First-principles data

binary-encounter-Bethe (BEB) theory on G0W0 levels//ωB97X-D3(BJ) predicts that gaseous YCl3(OMe2) (name: trichloro(dimethyl ether)yttrium) (remark: not checked against measurements) has a maximum total EI cross section of 22.2 Å² and an electron kinetic energy at the ionisation cross-section peak (E$_{peak}$) of 72 eV.
binary-encounter-Bethe (BEB) theory on G0W0 levels//ωB97X-D3(BJ) gives gaseous TeO2Br (name: bromodioxotellurium) (remark: this method missed its lab check) a maximum total EI cross section of 11.3 Å².
binary-encounter-Bethe (BEB) theory on G0W0 levels//ωB97X-D3(BJ) predicts that gaseous SbBr3 (name: antimony tribromide) (remark: this method missed its lab check) has a maximum total EI cross section of 17.5 Å².
binary-encounter-Bethe (BEB) theory on G0W0 levels//ωB97X-D3(BJ) gives gaseous HfMe(OMe) (name: methoxo(methyl)hafnium) (remark: not checked against measurements) a maximum total EI cross section of 14.4 Å² and an electron kinetic energy at the ionisation cross-section peak (E$_{peak}$) of 65 eV.